rhombohedral ScZn<sub>2</sub>SbO<sub>6</sub> (R3, #146), temperature: 300, mass of: Zn, mass: 24.3 / Boltzmann equation in PET-MAD, on a structure that the potential relaxed and DFT didn't, with Zn's mass set to 24.3 / average lattice thermal conductivity at 300 K from the Boltzmann transport equation (machine-learned potential, mass of one element changed) 5.77 W m-1 K-1 / phonon thermal conductivity κ<sub>ph</sub> in the best heat-conducting direction at 300 K with the mass of one atomic species altered (Boltzmann transport, machine learning interatomic potential) 5.82 W m-1 K-1 / lattice thermal conductivity along the least conductive direction at 300 K (BTE, machine-learned potential, atomic mass of one element changed) 5.68 W m-1 K-1 / MLIP-BTE phonon thermal conductivity anisotropy factor (highest/lowest direction) at 300 K with one element's atomic mass modified 1.02 / average κ<sub>L</sub> at 300 K without isotope scattering (MLIP, BTE, one element's mass altered) 5.79 W m-1 K-1 / mean relative phonon linewidth at 300 K (BTE, machine-learning potential, one element's mass changed) 2.34 %
CsTbZnSe3 (Cmcm), temperature: 300, mass of: Zn, mass: 9.0 / Boltzmann equation in PET-OMat, on a structure that the potential relaxed and DFT didn't, with Zn's mass set to 9 / average lattice thermal conductivity at 300 K from the Boltzmann transport equation (machine-learned potential, mass of one element changed) 1.01 W m-1 K-1 / phonon thermal conductivity κ<sub>ph</sub> in the best heat-conducting direction at 300 K with the mass of one atomic species altered (Boltzmann transport, machine learning interatomic potential) 1.67 W m-1 K-1 / lattice thermal conductivity along the least conductive direction at 300 K (BTE, machine-learned potential, atomic mass of one element changed) 0.38 W m-1 K-1 / MLIP-BTE phonon thermal conductivity anisotropy factor (highest/lowest direction) at 300 K with one element's atomic mass modified 4.44 / average κ<sub>L</sub> at 300 K without isotope scattering (MLIP, BTE, one element's mass altered) 1.02 W m-1 K-1 / mean relative phonon linewidth at 300 K (BTE, machine-learning potential, one element's mass changed) 2.98 %
tetragonal YLiCl<sub>4</sub> (I4<sub>1</sub>/a, #88), temperature: 300, mass of: Y, mass: 138.9 / Boltzmann equation in PET-MAD, on a structure that the potential relaxed and DFT didn't, with Y's mass set to 138.9 / average lattice thermal conductivity at 300 K from the Boltzmann transport equation (machine-learned potential, mass of one element changed) 1.33 W m-1 K-1 / phonon thermal conductivity κ<sub>ph</sub> in the best heat-conducting direction at 300 K with the mass of one atomic species altered (Boltzmann transport, machine learning interatomic potential) 1.35 W m-1 K-1 / lattice thermal conductivity along the least conductive direction at 300 K (BTE, machine-learned potential, atomic mass of one element changed) 1.30 W m-1 K-1 / MLIP-BTE phonon thermal conductivity anisotropy factor (highest/lowest direction) at 300 K with one element's atomic mass modified 1.03 / average κ<sub>L</sub> at 300 K without isotope scattering (MLIP, BTE, one element's mass altered) 1.34 W m-1 K-1 / mean relative phonon linewidth at 300 K (BTE, machine-learning potential, one element's mass changed) 5.20 %
MgCO3 (R-3c), temperature: 300, mass of: Mg, mass: 50.9 / Boltzmann equation in PET-MAD, on a structure that the potential relaxed and DFT didn't, with Mg's mass set to 50.9 / average lattice thermal conductivity at 300 K from the Boltzmann transport equation (machine-learned potential, mass of one element changed) 10.57 W m-1 K-1 / phonon thermal conductivity κ<sub>ph</sub> in the best heat-conducting direction at 300 K with the mass of one atomic species altered (Boltzmann transport, machine learning interatomic potential) 10.80 W m-1 K-1 / lattice thermal conductivity along the least conductive direction at 300 K (BTE, machine-learned potential, atomic mass of one element changed) 10.46 W m-1 K-1 / MLIP-BTE phonon thermal conductivity anisotropy factor (highest/lowest direction) at 300 K with one element's atomic mass modified 1.03 / average κ<sub>L</sub> at 300 K without isotope scattering (MLIP, BTE, one element's mass altered) 11.01 W m-1 K-1 / mean relative phonon linewidth at 300 K (BTE, machine-learning potential, one element's mass changed) 0.90 %